First-principles data

Ag
functional: DFT-PBE
remark: doubtful
lattice constant a: 4.145 Å
mean distance to the nearest neighbour: 2.931 Å
measured: a = 4.09 Å (fcc)

SnSiO4 (space group C2221, orthorhombic)
functional: DFT (LDA)
volume: 14.3 Å³ per atom